Calculated properties

With r2SCAN+rVV10, we obtain for HF on the clean Ti-terminated TiN(111) surface (coverage 1.08 × 10¹⁴ cm⁻², molecular state) (remark: the slab's magnetism is unchecked; the slab's magnetism is probably much exaggerated; at best metastable, as a reacted form is lower in r2SCAN+rVV10) a shortest bond from adsorbate F to surface Ti of 2.19 Å and a largest change in F-H bond length on adsorption of 0.085 Å.